Calculated properties

compound; case; theory; remark; 0 K thermochemical limit for the reaction [eV]
electron-induced cleavage of a free Zr(SH)4 molecule into neutral Zr(SH)3, the SH⁺ fragment ion and 2 outgoing electrons; -; ωB97M-V//ωB97X-D3(BJ); not checked against measurements; 14.16
the gas-phase dissociative ionization e⁻ + PtBr2(CO)2 → PtBr2(CO) + CO⁺ + 2 e⁻; -; ωB97M-V//ωB97X-D3(BJ); not checked against measurements; 15.88
gas-phase EI fragmentation pathway SnH3 + e⁻ → SnH2 + H⁺ + 2e⁻; -; CCSD(T)//ωB97X-D3(BJ); not checked against measurements; 15.61
the gas-phase dissociative electron attachment e⁻ + GaCl(OMe) → Ga(OMe) + Cl⁻; -; PBE0-D3(BJ)//ωB97X-D3(BJ); not checked against measurements; -1.30
gas-phase ion-pair formation e⁻ + Ru(Me-amd)2 → Ru(Me-amd)⁺ + Me-amd⁻ + e⁻; Me-amd: N,N'-dimethylacetamidinato; ωB97M-V//ωB97X-D3(BJ); not checked against measurements; 8.49
gas-phase dissociative electron attachment e⁻ + MgCp(NCO) → Mg(NCO)⁻ + Cp; -; ωB97M-V//ωB97X-D3(BJ); not checked against measurements; 1.97
Cl⁻ production by DEA to gas-phase MoCl(NH2) with Mo(NH2) as the neutral fragment; -; ωB97M-V//ωB97X-D3(BJ); "not checked against measurements; a structure keeps a stray imaginary mode"; 0.87
the gas-phase ion-pair formation e⁻ + BH(OtBu) → BH⁻ + OtBu⁺ (rearranged) + e⁻; -; PBE0-D3(BJ)//ωB97X-D3(BJ); not checked against measurements; 10.88
the gas-phase ion-pair formation e⁻ + AlF2(NH2) → AlF(NH2)⁺ + F⁻ + e⁻; -; PBE0-D3(BJ)//ωB97X-D3(BJ); not checked against measurements; 10.98
gas-phase dissociative electron attachment e⁻ + HfMeF → HfMe⁻ + F; -; ωB97M-V//ωB97X-D3(BJ); "not checked against measurements; the spin-orbit correction may lower a closed shell slightly too much"; 6.83
gas-phase dissociative ionization e⁻ + HfCp(OMe)3 → Hf(OMe)3⁺ + Cp + 2 e⁻; -; B2GP-PLYP-D3(BJ)//ωB97X-D3(BJ); not checked against measurements; 10.19
Cl⁻ production by DEA to gas-phase CFCl2Br with CFClBr as the neutral fragment; -; B2GP-PLYP-D3(BJ)//ωB97X-D3(BJ); not checked against measurements; -0.42